Task: estimate the HSE06 result for AlNiIrMn in Pmmm (remark: doubtful: it relaxed to a cell whose proportions differ from the given one's by over 8%).
Answer: V/N 13 Å³/atom

Task: estimate the RS-DDH result for C6H4Br2S in P21/c (at 1.5 GPa).
Answer: theoretical minimum direct band gap 4.209 eV

Task: estimate the LAK result for Sn3Pb3Se4Te2 in C2/m (remark: doubtful: it includes the strain energy of another functional's geometry).
Answer: heat of formation -0.4 eV atom⁻¹

Q: What does PBEsol+DMFT give for ZrNiGeAs in P4/nmm?
A: The highest long-lived on-site d-electron moment in the paramagnetic (PM) phase is 0.137 μ_B, the largest instantaneous d-shell magnetic moment is 0.979 μ_B and the quasiparticle mass renormalisation is 1.242.

Task: estimate the PBEsol result for Al2GaB2Sb5 in R3m (R3m atomic arrangement with 40% mixed pairs).
Answer: V/N 24 Å³/atom

Q: What does HSE06 give for Li3AcAs2 in P-3m1?
A: The theoretical minimum direct band gap is 1.482 eV and the hole eff. mass (directional harmonic avg.) is 0.354 m_e.

Task: estimate the r2SCAN result for FeBaSbO6 in P312 (FM).
Answer: magnetic moment 0.3 μB per atom

Q: What does PBEsol+SOC give for ReCl6 in P-31m (-2% biaxial strain in the (0001) plane)?
A: The mean density of states in a window of roughly ±0.2 eV centred on E_F is 0.657 states/eV per atom, the maximum spin magnetic moment on a single atom is 0.451 μ_B and the magnitude of the largest atomic orbital magnetic moment is 0.126 μ_B.

Task: estimate the HSE06 result for ZrScNO2 in Imma.
Answer: theoretical band gap 1.3 eV

Q: What does LAK give for Ti4Sr3BaO12 in Amm2 (lattice fixed to that of BaSr3Zr4O12)?
A: The electron effective mass is 0.84 m_e.

Q: What does r²SCAN0 give for Ag3AsS3Te in R3m?
A: The theoretical minimum direct band gap is 2.184 eV.

Q: What does PET-OMat-S+D3(BJ) (machine-learned potential) give for YCa3NP2 in Immm (+1.5% [001] uniaxial strain, lateral dimensions fixed)?
A: The strain-induced change in total energy is 2.127 meV/atom and the σ_uniaxial (tensile > 0) is 2.080 GPa.

Q: What does SevenNet-l3i5 (machine-learned potential) give for Mn2ReAl5 in Amm2 (remark: without LO-TO splitting)?
A: The highest Γ-point phonon frequency is 379 cm-1.

Task: estimate the MACE-MPA-0 (machine-learned potential) result for Co4MnTi in F-43m ((001) in-plane biaxial strain of +1.5%).
Answer: strain-induced change in total energy 3.905 meV/atom and ⟨σ_∥⟩ (tension positive) 3.301 GPa

Q: What does PBEsol give for NbMo2O6 in P42/mnm (-1.5% biaxial strain in the (100) plane)?
A: The mean density of states in a window of roughly ±0.4 eV centred on E_F is 0.415 states/eV per atom, the strain-induced change in total energy is 3.729 meV/atom and the ⟨σ_∥⟩ (tension positive) is -3.478 GPa.

Q: What does HSE06 give for Al3GaP2Sb2 in Cm?
A: The shortest Sb nearest-neighbour distance is 2.578 Å and the longest Sb–neighbour distance in the first coordination sphere is 2.661 Å.